Calculated properties

crystal	symmetry	case	method	remark	H-B bond distance at the defect in the 96-site cell with one k-point [Å]
BN	F-43m	vacancy of N next to interstitial H, charge +2, C3v symmetry	RPBE at r2SCAN's lattice	the H fills the vacancy	1.469